Calculated properties

formula & space group & theory & complexity factor of the electrons by G0W0 & electron mass by G0W0, in the lightest direction [mₑ] & electron mass by G0W0, in the heaviest direction [mₑ] & assured complexity factor of the electrons by G0W0 & assured density-of-states mass of the electrons by G0W0 [mₑ] \\
\hline
orthorhombic silver metasilicate & P2$_1$2$_1$2$_1$ & G0W0@r2SCAN & 1 & 0.42 & 0.55 & 1 & 0.47 \\
monoclinic Ca$_2$Ti$_3$O$_8$ & C2/m & G0W0@r2SCAN & 1.5 & 1.34 & 5.75 & 1.4 & 2.58 \\